Simulation summary

ωB97M-V/SMD//B3LYP-D4 with no outer waters and a literature proton hydration energy run on aqueous-phase conversion of [VO2(C4H6O6)(H2O)3]⁺ to [VO(C4H4O6)(OH)(H2O)2] with release of H2O and H⁺, ligand, in any protonation state: L-tartrate (remark: this method missed its lab check; the method's mean absolute error on like measurements is 4.1 log units) finished: acid dissociation exponent at 25 °C = -12.4, standard molar Gibbs energy of reaction at 25 °C = -70.5 kJ mol⁻¹